r2SCAN gives Cs2CaPuO6 [Fm-3m] an E_form of -2.30 eV per atom.